DFT results

According to SevenNet-0 (machine-learned potential), Ba3Ta2TiO9 (P-3m1) has an atomic volume of 14 Å^3/atom. According to GGA-PBEsol, BAl₄PAs₄ (Cm) has an atomic volume of 21 Å^3/atom. According to r²SCAN, Cr₆GaGe (Pm3̄) has an atomic volume of 12 Å^3/atom. According to HSE, YAgTe₂ (P3̄m1) has an atomic volume of 29 Å^3/atom.